formula & symmetry & system & theory & remark & result \\
\hline
2H-aluminium nitride & - & vacancy–Ge complex (Va$_{N}$–Ge$_{Al}$), net spin 0 μB at charge 0 and 1 μB at charge -1, in a metastable form at charge 0 & r²SCAN + one-dimensional multiphonon theory with HSE06 coupling & one charge is never the lowest (negative U); from an extrapolated curve; other routes probably dominate; such values missed their lab check badly, and real capture can be far faster & electron capture cross section by direct multiphonon emission at 300 K for the defect in charge state 0 1.6e-17 cm² \\
carbon & Fd$\bar{3}$m & S–B complex (S$_{C}$–B$_{C}$), charge 0, spin 1/2, about Cs symmetry, nucleus: C with 4 C at 1.53 to 1.56 Å, 2.47 Å from the atom with the most spin, mean of 2 alike & DD-PBE0 on HSE06 geometries & - & ¹³C isotropic hyperfine parameter a$_{iso}$ 42.9 MHz; b(¹³C) (where A∥ = a + 2b) 0.91 MHz; local spin population from Voronoi analysis 0.021 electrons \\
reaction Al(EtCp)I* → AlI* + (EtCp)* on Al-terminated Ni2Al3(10-11) & - & - & optB88-vdW//rev-vdW-DF2 & the same calculation in rev-vdW-DF2 missed its lab check; no saddle, as the path falls straight to the products & energy barrier of the proposed pathway from the adsorbed reactant 0.15 eV \\
reaction Al(CH3CH(CH2)CH3)3I* → Al(CH3CH(CH2)CH3)2I* + CH3CH(CH2)CH3* on Al/Cu-terminated η2-CuAl(001) (axes b < c < a) & - & - & optB88-vdW//rev-vdW-DF2 & this method puts whole depositions too far uphill & ΔE$_{rxn}$ (species adsorbed separately) -0.81 eV \\
Mo(NH$_3$)Br* → MoBr* + NH$_3$* on the Mo/N-terminated β-Mo$_2$N(001) surface & - & - & optB88-vdW//rev-vdW-DF2 & the same calculation in rev-vdW-DF2 missed its lab check & intrinsic activation energy of the surface step, from the adsorbed reactant 0.57 eV \\
the gas-phase dissociation Fe(CO)5 → Fe(CO)4 + CO & - & - & CCSD(T)//ωB97X-D3(BJ) & not checked against measurements; some of this molecule's thresholds have a large triples correction; a ground state's spin is unsure & BDE at 0 K 1.87 eV \\
one V atom adsorbed on Si(111) with each topmost Si atom capped by a single Cl & - & - & HSE06//r²SCAN+rVV10 & the same calculation in r2SCAN+rVV10 missed its lab check on barriers; the adatom is metastable, as it's lower once it enters or rearranges the surface; it may sink or react before it hops; the program warned about an electronic state; may depend on the cell and k-mesh & minimum activation energy for surface diffusion by hopping 0.168 eV \\
the reaction AlH(CH3)2* → AlH(CH3)* + CH3* on Al/Sc-terminated Al3Sc(111) precovered with 8.6 CH3 per nm² & - & 1.16 nm² cell & RPBE//rev-vdW-DF2 & this method puts whole depositions too far uphill; the layer rearranges into a higher form than its reference, and a lower one may exist & ΔE$_{rxn}$ (species adsorbed separately) 1.85 eV \\
4H-carborundum & P6$_3$mc & vacant C site paired with a substitutional vanadium impurity at the Si site, on the hexagonal site of C and the quasi-cubic site of Si, net spin 0 μB at charge -1 and 1 μB at charge -2, in a metastable form at charge -1 & HISS & may be a broken-symmetry spin state; such values missed their lab check & relaxation energy in charge state -1, from the equilibrium geometry of charge state -2 0.53 eV; Huang–Rhys factor in charge state -1, starting from the geometry of charge state -2 11; ħΩ (charge -1, -1/-2 configuration coordinate) 44 meV; relaxation energy in charge state -2, from the equilibrium geometry of charge state -1 0.52 eV; Huang–Rhys factor in charge state -2, starting from the geometry of charge state -1 9.9; ħΩ (charge -2, -1/-2 configuration coordinate) 47 meV \\
zinc-blende GaAs & F-43m & Sn on Ga's site next to a vacancy of As, net spin 1 μB at charge +1 and 0 μB at charge 0, in a metastable form at charge +1 & HISS & one charge is never the lowest (negative U); this method missed its lab check & donor level (0/+) above E$_v$ 0.76 eV; donor level (0/+) below E$_c$ 0.95 eV \\
zinc-blende gallium monophosphide & F$\bar{4}$3m & vacancy–O complex (Va$_{Ga}$–O$_{P}$), charge 0, spin 1, about C3v symmetry, nucleus: Ga with 4 P at 2.36 to 2.39 Å, 2.36 Å from the atom with the most spin, mean of 6 alike & HSE06 & - & local spin population from Voronoi analysis 0.020 electrons; s-projected spin magnetization within the atom's PAW sphere -0.001 electrons; PAW-sphere p spin population of the atom 0.010 electrons; d contribution to the site's PAW-sphere spin magnetisation 0.009 electrons \\
MoOCl4 adsorbed on Mo(321) precovered with 10.8 NH per nm² & - & 1.11 nm² cell & r²SCAN+rVV10//rev-vdW-DF2 & the same calculation in rev-vdW-DF2 missed its lab check on clean surfaces; the layer rearranges into a higher form than its reference, and a lower one may exist; a pose with a barely broken bond is lower; an adsorbed state may be short-lived & adsorbate binding energy (negative = attractive) -4.63 eV \\
hafnium zirconate & P$\bar{1}$ & substitutional La impurity at the Zr site (La$_{Zr}$), an ordered alloy, in the growth that favours it most, with chemical potentials relative to the elements of -8.08 eV for La and -9.04 eV for Zr & r²SCAN with HSE06 band edges & not checked against measurements & defect formation energy ΔH$_D$,q (q = +1, E$_F$ = E$_V$) 2.23 eV \\
hexagonal boron nitride & - & substitutional Mg impurity at the B site (Mg$_{B}$), at the measured lattice, charge +1, spin 1, about C3v symmetry, nucleus: B with 3 N at 1.44 to 1.45 Å, 3.43 Å from the atom with the most spin, mean of 3 alike & r²SCAN on HSE06 geometries & in a test radical the isotropic part was over 25% off the all-electron value & ¹¹B isotropic HFCC 0.01 MHz; ¹¹B anisotropic hyperfine constant b (A∥ = a + 2b) 0.30 MHz \\
Ta in place of one Ti atom 2.2 Å below the TiN(100) surface & - & - & BEEF-vdW on rescaled rev-vdW-DF2 geometries & the same calculation in rev-vdW-DF2 missed its lab check on pure metals & energy to replace one titanium atom with tantalum using the elemental solids as reservoirs 1.64 eV \\
Ti(CH$_3$)Cl$_3$* → Ti(CH$_3$)Cl$_2$* + Cl* on Si/Ti-terminated Ti$_5$Si$_3$(0001) & - & - & rev-vdW-DF2 & this method missed its lab check; the program warned about an electronic state; it probably has a faster way to split & intrinsic activation energy of the surface step, from the adsorbed reactant 0.13 eV; E$_a$,app (from the gas-phase reactant) -2.74 eV \\
ferroelectric LiNbO3 & R3c & Ag on Li's site & DD-RSH-CAM & - & Ag–O nearest-neighbour bond length for charge +1 2.12 Å; silver displacement from the lattice site in the +1 charge state 0.03 Å; Ag–O nearest-neighbour bond length for charge 0 2.21 Å; silver displacement from the lattice site in the 0 charge state 0.45 Å \\
pyridine adsorbed on InP(100)-(2×2), ending in P dimers with one H each & - & coverage 0.72 per nm², intact & r²SCAN+rVV10 & - & surface distortion energy 0.14 eV; deformation energy of the adsorbate 0.01 eV; E$_{int}$ between the deformed adsorbate and surface -0.87 eV; non-local van der Waals contribution to the adsorption energy -0.35 eV \\
KTaO$_3$ (perovskite, 8 f.u. cell, 1 Nb in place of Ta) & - & stress-free, space group R3m, pseudocubic axes a ≤ b ≤ c & PBEsol on r²SCAN+rVV10 geometries & not checked against measurements & average Born effective charge of K along the a axis 1.15 e; average Born effective charge of K along the b axis 1.15 e; average Born effective charge of K along the c axis 1.15 e; average Born effective charge of Ta along the a axis 8.78 e; average Born effective charge of Ta along the b axis 8.78 e; average Born effective charge of Ta along the c axis 8.78 e \\
SiO2 on 3C-SiC(001) & - & O atom (bonded to 2 Si at 1.61 Å with an angle of 139°; 5.4 Å into the amorphous SiO2 from the interface) in a stack & HSE06 ΔSCF & atoms' shifts narrowly missed their lab check; one small model of the interface & O 1s binding energy shift relative to the average inside the amorphous SiO$_2$ -0.16 eV \\
amorphous ternary oxide containing indium and gallium in a mole ratio of 1 to 2 & - & Ga atom (bonded to 5 O at 1.89 to 1.99 Å), defect-free, quenched sample 6 & r²SCAN with semicore states & such values missed their lab check; a learned potential made the glass; the sign means little, as η is near 1 & C_Q(⁷¹Ga) 12.2 MHz \\
the reaction Ti(CH3)2(Cp)* → Ti(CH3)2* + (Cp)* on Si/Ti-terminated C54-TiSi2(131) (axes a < b < c) & - & - & harmonic transition-state theory on optB88-vdW//rev-vdW-DF2 & the same calculation in rev-vdW-DF2 missed its lab check on barriers; a much lower path may exist; DFT didn't follow the whole path & base-10 logarithm of the forward reaction rate constant in s⁻¹ at 200 °C -0.7; base-10 logarithm of the forward reaction rate constant in s⁻¹ at 300 °C 1.8; base-10 logarithm of the forward reaction rate constant in s⁻¹ at 400 °C 3.5; log10 of the reverse rate constant in s⁻¹ at 300 °C, per site at unit coverages -3.8 \\
α-cristobalite SiO2(101) with 4.9 Cl per nm² & - & recoil ejection of SiCl from the surface, kick along the outward normal to the group SiCl as a whole, which has 3 Si-O bonds to the surface and whose Si lies 1.88 Å below the highest atom, 1.63 nm² cell at 0 K, one trajectory after a recoil of 39.05 eV & r²SCAN molecular dynamics & - & perpendicular kinetic energy E$_⊥$ of SiCl at 40.3 fs 18.38 eV; perpendicular kinetic energy E$_⊥$ of SiCl at 47.53 fs 17.34 eV; perpendicular kinetic energy E$_⊥$ of SiCl at 53.98 fs 16.80 eV; perpendicular kinetic energy E$_⊥$ of SiCl at 61.74 fs 16.44 eV; perpendicular kinetic energy E$_⊥$ of SiCl at 68.58 fs 16.29 eV \\
amorphous In-Ga-Zn oxide (In:Ga:Zn = 1:2:1) & - & O atom (bonded to 3 Ga at 1.86 to 1.89 Å), defect-free, quenched sample 5 & r²SCAN with semicore states & such values missed their lab check; a learned potential made the glass & ¹⁷O quadrupolar coupling constant C_Q 5.69 MHz \\